Calculated properties

Task: estimate the DFT (PBE) result for GeSi5 (I-4m2) (biaxially strained by -2.25% in the (001) plane, cell otherwise fixed).
Answer: mean nearest-neighbour (NN) spacing 2.347 Å, shortest Si nearest-neighbour distance 2.339 Å and longest Si bond length in the first coordination shell 2.380 Å

Task: estimate the MACE-MPA-0 (machine-learned potential) result for ordered CdS0.5Se0.5 (Cm).
Answer: heat of formation -0.64 eV per atom

Task: estimate the rigid-ion Morse (force field) result for Ruddlesden–Popper Ba3O7Sn2.
Answer: bulk elastic modulus 117 GPa

Task: estimate the DFT (PBE) result for Hf2N4WZr (P-3m1).
Answer: average volume per atom 11.7 Å³/atom

Task: estimate the DFT (PBE) result for Mg6ZnO7 (R-3m).
Answer: unit-cell parameter a 3.014 Å, unit cell dimension c 51.63 Å, D_calc 3.965 g/cc, mean nearest-neighbour (NN) spacing 2.125 Å, shortest Mg nearest-neighbour distance 2.111 Å and longest Mg bond length in the first coordination shell 2.129 Å

Task: estimate the PW91 result for AuPd4 (R-3m).
Answer: average volume per atom 15.9 Å³/atom

Task: estimate the PET-OMat-S+D3(BJ) (machine-learned potential) result for ordered W0.25Mo0.75S2 (Pmm2).
Answer: polycrystalline shear modulus in the Voigt-Reuss-Hill approximation 36.81 GPa, aggregate Young's modulus Y (VRH) 91.64 GPa and Hill-averaged Poisson ratio 0.245

Task: estimate the PET-OMat-S (machine-learned potential) result for Ba2BiMn2Sb3 (I4mm) ((001) biaxial strain, ε = -1.5%).
Answer: average volume per atom 30.9 Å³/atom

Task: estimate the PBE+D3 result for InGa7Se8 (P3m1).
Answer: directional harmonic mean hole mass ⟨1/mh*⟩⁻¹ 0.251 mₑ

Q: What does PET-MAD-S 1.6 (machine-learned potential) give for Ge2N2O (Cmc21) (+1% biaxial strain in the (001) plane, other dimensions held)?
A: The E_strained − E_unstrained is 1.731 meV per atom and the mean in-plane normal stress in the tension-positive convention is 1.937 GPa.

Q: What does PBE+D3(BJ) give for ReS2Se2Sn (P3m1) ((0001) biaxial strain, ε = +0.5%)?
A: The N(E) within ~0.2 eV of EF is 0.440 states/eV per atom, the E_strained − E_unstrained is 0.449 meV per atom and the mean in-plane normal stress in the tension-positive convention is 0.948 GPa.

Q: What does DFT (PBEsol) give for LaRuSi (P4/nmm) (biaxially strained by -4.5% in the (001) plane, cell otherwise fixed)?
A: The mean nearest-neighbour (NN) spacing is 2.594 Å, the shortest Ru nearest-neighbour distance is 2.370 Å and the longest Ru bond length in the first coordination shell is 2.370 Å.